{"compound": "Sc4Ni2RhZn", "space_group": "R-3m", "method": "r²SCAN", "electric field gradient (EFG) Vzz at nickel nuclei [×10²¹ V/m²]": -0.29, "asymmetry parameter of the electric field gradient at Ni": 0.00, "Ni quadrupolar coupling constant CQ (absolute value) [MHz]": 1.12, "maximum nickel nuclear quadrupole resonance (NQR) frequency [MHz]": 0.559, "electric field gradient (EFG) Vzz at rhodium nuclei [×10²¹ V/m²]": 0.31, "asymmetry parameter of the electric field gradient at Rh": 0.00}
{"compound": "CaAgTi(PO4)3", "space_group": "R3c, no. 161", "method": "r²SCAN", "electric field gradient (EFG) Vzz at silver nuclei [×10²¹ V/m²]": 2.80, "asymmetry parameter of the electric field gradient at Ag": 0.00, "electric field gradient (EFG) Vzz at calcium nuclei [×10²¹ V/m²]": -4.68, "asymmetry parameter of the electric field gradient at Ca": 0.00, "Ca quadrupolar coupling constant CQ (absolute value) [MHz]": 4.61, "maximum calcium nuclear quadrupole resonance (NQR) frequency [MHz]": 0.989}
{"compound": "TlMo3Se3", "space_group": "P63/m, no. 176", "method": "r²SCAN", "electric field gradient (EFG) Vzz at thallium nuclei [×10²¹ V/m²]": 3.46, "asymmetry parameter of the electric field gradient at Tl": 0.00, "electric field gradient (EFG) Vzz at molybdenum nuclei [×10²¹ V/m²]": -6.52, "asymmetry parameter of the electric field gradient at Mo": 0.75, "Mo quadrupolar coupling constant CQ (absolute value) [MHz]": 3.47, "maximum molybdenum nuclear quadrupole resonance (NQR) frequency [MHz]": 0.956}
{"compound": "TiIn2", "space_group": "Cmmm", "method": "r²SCAN", "electric field gradient (EFG) Vzz at titanium nuclei [×10²¹ V/m²]": 1.64, "asymmetry parameter of the electric field gradient at Ti": 0.63, "Ti quadrupolar coupling constant CQ (absolute value) [MHz]": 9.80, "maximum titanium nuclear quadrupole resonance (NQR) frequency [MHz]": 2.01}